gaseous Si(NHtBu), name: (tert-butylamido)silicon | binary-encounter-Bethe (BEB) theory on G0W0 levels//ωB97X-D3(BJ) (remark: not checked against measurements) | total electron-impact ionization cross section at 8 eV 0.417 Å² | total electron-impact ionization cross section at 10 eV 0.971 Å² | total electron-impact ionization cross section at 12 eV 1.89 Å² | total electron-impact ionization cross section at 15 eV 3.84 Å² | total electron-impact ionization cross section at 20 eV 7.89 Å² | total electron-impact ionization cross section at 30 eV 13.4 Å²